Calculated properties

[transition-state theory on r2SCAN+rVV10] bare TiN(100), Mo(CO)6 adsorbed on a full inhibitor layer of acetylacetone (enol) (bound by Hacac → C5H7O2* + ½ H2; 3.4 per nm²), less one molecule per cell,, 1.78 nm² cell (remark: not checked against measurements; with estimated vibrations): lg(k_des/s⁻¹), molecular desorption, T = 150 °C = 12.7
[transition-state theory on ωB97M-V//r2SCAN+rVV10] amorphous HfO2 with 6.7 OH per nm², reaction Hf(NMe2)4 → HfC8H24N4(H)* (in which the surface's O-H bond parts, with what it took from the surface in brackets; Hf(NMe2)4 = tetrakis(dimethylamido)hafnium) at a full inhibitor layer of (dimethylamino)dimethyl(3,3,3-trifluoropropyl)silane (bound by SiMe2(C2H4CF3)(NMe2) + H* → SiC5H10F3* + C2H7N; 1.7 per nm²), 1.19 nm² cell, gas at 10 Pa (remark: not checked against measurements; a product has no bond to the surface, and might desorb; one patch of a glass that a learned potential made; the product can fall back, so it assumes a further step that takes 1 s; with estimated vibrations): log10 of the net rate per site in s⁻¹ at 150 °C, ignoring competing reactions = -18.8, log10 of the net rate per site in s⁻¹ at 250 °C, ignoring competing reactions = -19.2, log10 of the net rate per site in s⁻¹ at 350 °C, ignoring competing reactions = -19.4
[rev-vdW-DF2//r2SCAN+rVV10] α-cristobalite SiO₂(101) surface with 4.9 Si-H groups per nm², reaction Si-H* + Hf(MeCp)2Me(OMe) → Si-OMe* + HfH(MeCp)2Me (Hf(MeCp)2Me(OMe) = methoxo(methyl)bis(methylcyclopentadienyl)hafnium), 1.63 nm² supercell (remark: r2SCAN+rVV10 missed its lab check on barriers; a lower path may exist): reaction barrier from the adsorbed state = 1.21 eV, transition-state level, with the zero of energy at the separated reactants = 0.65 eV
[transition-state theory on r2SCAN+rVV10] bare ruthenium(0001), reaction [C3H4F3S]* + Hf(NMe2)4 → NMe2* + [C3H4F3S]Hf(NMe2)3 (Hf(NMe2)4 = tetrakis(dimethylamido)hafnium) at a full inhibitor layer of CF3C2H4SH (bound by CF3C2H4SH → C3H4SF3* + ½ H2; 5.7 per nm²), less one molecule per cell,, 1.57 nm² slab cell, gas phase at 10 Pa (remark: not checked against measurements; a surface atom is drawn up, over an unknown barrier; from a constrained structure, not a true saddle; the reference layer relaxed to a lower form; with estimated vibrations): log10 of the attempt frequency for reaction from the adsorbed state in s⁻¹ at 250 °C = 8.6, log10 k_fwd (k_fwd in s⁻¹, adsorbed reactant) at 250 °C = -42.0
[r2SCAN+rVV10] bare tungsten(110), reaction Mo(cht)(CO)3 → Mo(cht)(CO)2* + CO* (Mo(cht)(CO)3 = tricarbonyl(cycloheptatriene)molybdenum) at a full inhibitor layer of pyridine (bound by pyridine → C5H4N* + ½ H2; 4.7 per nm²), 1.48 nm² supercell (remark: not checked against measurements; a higher saddle may lie on the way; the inhibitors move aside, over an unknown barrier): transition-state level, with the zero of energy at the separated reactants = 1.94 eV, reaction barrier from the adsorbed state = 2.56 eV, transition-state destabilization by the inhibitor (positive if raised), inhibited minus uninhibited surface at their respective best sites = 8.01 eV